Simulation summary

We ran SevenNet-l3i5 (machine-learned potential) on Zr2ZnO (Cmcm) and found that its K0 is 134 GPa. When LaZrSbO6 (P312) is calculated with SevenNet-l3i5 (machine-learned potential), the K0 is 122 GPa. When MgIr2Sn2 (P-3m1) is calculated with r²SCAN, the K0 is 140 GPa. We ran GGA-PBEsol on LaSiNbO6 (P-31c) and found that its K0 is 161 GPa. When YFeNi4 (F-43m) is calculated with PET-OMat-S (machine-learned potential), the K0 is 136 GPa. When Nb8Si (I4/mmm) is calculated with MACE-MPA-0 (machine-learned potential) (remark: doubtful: the cell is unstable against strain in DFT), the K0 is 179 GPa. When Ba2IrZnO6 (Fm-3m) is calculated with MACE-MPA-0 (machine-learned potential), the K0 is 114 GPa. We ran GGA-PBEsol on Hf3Zr3PtNi (R3) and found that its K0 is 135 GPa. When Ba3HfZr2As6 (C2/m) (keeping the Ba3HfZr2P6 lattice) is calculated with GGA-PBEsol, the K0 is 95 GPa. We ran PET-OMat-S+D3(BJ) (machine-learned potential) on Sc4S3Te3 (Cm) and found that its K0 is 38 GPa. When Nb2Sn3Ge (Fdd2) is calculated with PET-MAD-S 1.6 (machine-learned potential), the K0 is 105 GPa. When SnGeO4 (I41/amd) is calculated with r²SCAN, the K0 is 205 GPa. We ran CHGNet 0.3.0 (machine-learned potential) on KPrS2 (R-3m) and found that its K0 is 30 GPa. When Au7Ni (I4/mmm) is calculated with GGA-PBEsol, the K0 is 180 GPa. When Cd2ZnS3 (P3m1) is calculated with MACE-MPA-0 (machine-learned potential), the K0 is 54 GPa. We ran MACE-MPA-0 (machine-learned potential) on PbHgZn2Te2Se2 (P1) and found that its K0 is 25 GPa. When CaAuBi (P4/nmm) is calculated with GGA-PBEsol, the K0 is 42 GPa. We ran optB88-vdW on GeP (P-3m1) and found that its K0 is 37 GPa. When In5AlP6 (C2/m) is calculated with PET-MAD-S 1.6 (machine-learned potential), the K0 is 74 GPa. We ran MACE-MPA-0 (machine-learned potential) on CaAuAg3 (I4mm) (keeping the CaAuCd3 lattice) and found that its K0 is 27 GPa. When ZrAlFe2Ir2Ga2 (P-4m2) is calculated with MACE-MPA-0 (machine-learned potential), the K0 is 176 GPa. We ran MACE-MPA-0 (machine-learned potential) on Sr4MgSe5 (I4/mmm) and found that its K0 is 45 GPa. When Co5Ge2Si3 (P2/m) is calculated with MACE-MPA-0 (machine-learned potential), the K0 is 202 GPa. When CrPt4RhP (P4/mmm) is calculated with PET-OMat-S (machine-learned potential), the K0 is 192 GPa. When ZrMn6GaSi5 (P-6m2) is calculated with r²SCAN, the K0 is 167 GPa. When Rh2Au4In7Sn (Pm) is calculated with PET-OMat-S (machine-learned potential), the K0 is 66 GPa. We ran MACE-MPA-0 (machine-learned potential) on Ni2CuIn2 (P-3m1) and found that its K0 is 97 GPa. We ran MACE-MPA-0+D3(BJ) (machine-learned potential) on ScBr2I (C2/m) and found that its K0 is 12 GPa. When LiTiCoSn (F-43m) is calculated with r²SCAN, the K0 is 135 GPa. We ran GGA-PBEsol on CuAlS2 (P42/m) and found that its K0 is 14 GPa. Experiment gives CuAlS2 (chalcopyrite, I-42d) a bulk modulus of 94 GPa. When Ti2FeCu9 (P4/mmm) (on the lattice of Ti2FeNi9) is calculated with GGA-PBEsol, the K0 is 252 GPa. We ran r²SCAN on beta-FeSi2 and found that its K0 is 197 GPa. Experiment gives it a bulk modulus of 243.5 GPa.